DFT results

Task: estimate the r²SCAN result for CaYSi4 (space group I-4m2).
Answer: g(EF) 0.32 per eV per atom

Task: estimate the r²SCAN result for rhombohedral Hf3Nb3Sn2 (space group No. 155).
Answer: g(EF) 1.26 per eV per atom

Task: estimate the r²SCAN result for tetragonal In2Sc9Zr (space group No. 123).
Answer: g(EF) 0.78 per eV per atom

Task: estimate the r²SCAN result for trigonal Fe8Nb3Sn (space group No. 156).
Answer: g(EF) 0.84 per eV per atom